Calculated properties

## RbCrCl3 (C2/c)
r²SCAN results
remark: not the ground state
magnetic moment: 0.8 μB/atom

## TaNbP2 (Pc)
r²SCAN results
formation energy: -1.1 eV/atom

## ZnCo3Sc4 (P4/mmm), Cd substitutional on Zn (Cd_Zn), substituted fraction x = 1/4
r2SCAN+rVV10 results
density of states within about 0.4 eV of the Fermi level: 0.492 states/eV per atom
spin polarisation near the Fermi level: 19.74 %
largest spin moment on one atom: 1.234 μB

## M-type LuTaO4 (C2/c), Te substituting for Ta, 1 in 4
N12 results
net spin moment of the cell: 1 μB
largest spin moment on one atom: 0.175 μB

## TlAuSb (Pna21), In substitutional on Tl (In_Tl) (site 2 of 2), substituted fraction x = 1/8
vdW-DF2 results
density of states within about 0.4 eV of the Fermi level: 0.383 states/eV per atom

## NdNi2Ge2 (I4/mmm)
r²SCAN results
density of states within about 0.2 eV of the Fermi level: 0.866 states/eV per atom
spin polarisation near the Fermi level: -7.05 %
largest spin moment on one atom: 2.822 μB

## MnCa2Br6, neutral vacant Ca site (Va_Ca) in a sheet, cell size N_atoms = 27
r2SCAN+rVV10 results
net spin moment of the cell: 13 μB
largest spin moment on one atom: 4.558 μB

## In3P2Sb(110) (Cmc21), 12.7 Å thick
LDA results
remark: doubtful: it includes the strain energy of another functional's geometry
surface energy: 0.5 J/m2

## Li2SeI6 (R-3), 2D sheet, 1-layer
HSE06+D3 results
electron affinity: 4.3 eV

## Co2YLa(010) (Amm2), 8.0 Å thick
PBEsol results
surface energy: 1.3 J/m2

## AlIn3As2Sb2(11-20) (P3m1), 8.8 Å thick
HSE06 results
theoretical band gap: 1.6 eV

## ZnSr2Si2O7 (P-421m), Pb substitutional on Si (Pb_Si), substituted fraction x = 1/8
HSE06 results
theoretical widest gap near the Fermi level: 4.073 eV
theoretical gap between filled and empty levels: 4.073 eV

## InClBr2 (C2), sheet, 3 layers
LDA results
electron affinity: 4.9 eV

## Ni2La2O5 (P42/m)
PBEsol results
shear modulus (Hill average): 62.35 GPa
Young's modulus (Hill average): 163.9 GPa
elastic constant C11: 224.4 GPa
elastic constant C12: 111.0 GPa
elastic constant C13: 89.20 GPa

## TiHf2GeO8 (P2/m), neutral interstitial F (F_i), cell size N_atoms = 24
r²SCAN results
theoretical widest gap near the Fermi level: 1.844 eV
theoretical gap between filled and empty levels: 0.632 eV

## Bi2O2S (Pnnm), (100) surface, 7.6 Å film
LDA results
electron affinity: 3.8 eV

## NiCu3PdSc (R3m)
HSE06 results
theoretical band gap: 0.0 eV

## MnMg2CaSe4 (Fmmm), Bi substitutional on Se (Bi_Se) (next to 1 Ca, 4 Mg and 1 Mn), substituted fraction x = 1/16
PBEsol+DMFT results
largest lasting moment of a d shell in the paramagnet: 4.815 μB
largest instantaneous moment of a d shell: 4.833 μB

## orthorhombic CaTiO3 (Pnma), Ce substituting for Ca, 1 in 8
PBEsol results
remark: doubtful
net spin moment of the cell: 0.483 μB
largest spin moment on one atom: 0.601 μB

## ZnBa2AsSb (P21/m), neutral vacant Ba site (Va_Ba) (3-fold site), cell size N_atoms = 30
r²SCAN results
mean outward shift of the defect site's first shell of neighbours: -0.022 Å
largest shift of a host atom: 0.162 Å

## Al3Ru2 (I4/mmm), Li substitutional on Al (Li_Al) (next to 6 Al and 8 Ru), substituted fraction x = 1/15
r2SCAN-L results
remark: doubtful: it includes the strain energy of another functional's geometry
substitution energy: 2.0 eV

## YSr2S3 (P-3m1), neutral vacant S site (Va_S) (next to 6 Sr), 24 atoms per supercell, pure elements as reference
r²SCAN results
formation energy: 5.3 eV

## HfBaN2 (P4/nmm), Si substitutional on N (Si_N) (6-fold site), substituted fraction x = 1/16
optB88-vdW results
remark: doubtful: the moment doesn't fit the electron count, so bands are partly filled on this k-mesh
net spin moment of the cell: 0.860 μB
largest spin moment on one atom: 0.501 μB

## Fe7Mn (Cmmm)
r²SCAN results
remark: doubtful
lowest optical phonon at the zone centre (negative if imaginary): -51.49 cm⁻¹

## RuZr5Sb3 (P63/mcm), Si substitutional on Sb (Si_Sb), substituted fraction x = 1/12
r2SCAN+SOC results
remark: doubtful: it includes the strain energy of another functional's geometry
substitution energy: 0.0 eV

## GaCuBe2Se4 (I-42m)
PBEsol results
elastic constant C33: 113.5 GPa
elastic constant C44: 51.53 GPa
Poisson's ratio (Hill average): 0.280
longitudinal speed of sound in a polycrystal: 5.047 km/s
transverse speed of sound in a polycrystal: 2.788 km/s
elastic Debye temperature: 345.1 K

## TiSc2As3(110) (I4/mmm), 10.6 Å thick
WC results
density of states within about 0.2 eV of the Fermi level: 0.393 states/eV per atom

## L10 RhV(101), 4.3 Å thick
MS-B86bl results
remark: doubtful: the cells may differ in a second way, such as a distortion that only some of them made, so their differences needn't come from the stated change
surface energy: 2.4 J/m2

## Sn2VTi2S10 (C2/m)
r2SCAN+D3(BJ) results
magnetic moment: 0.1 μB/atom

## Al4Fe5Si (P4/mmm), neutral vacant Si site (Va_Si), 40 atoms per supercell, pure elements as reference
r²SCAN results
remark: doubtful: it includes the strain energy of another functional's geometry
formation energy: 3.0 eV

## Fe4NbTi (F-43m), neutral Fe on the Ti site (Fe_Ti), cell size N_atoms = 24
r²SCAN results
remark: doubtful
density of states within about 0.4 eV of the Fermi level: 0.871 states/eV per atom
spin polarisation near the Fermi level: -5.43 %
net spin moment of the cell: 33.56 μB
largest spin moment on one atom: 3.155 μB

## BS2 (P21/c), Si substituting for B (site 1 of 2), 1 in 16
r2SCAN+D3(BJ)-ATM results
net spin moment of the cell: 1 μB
largest spin moment on one atom: 0.135 μB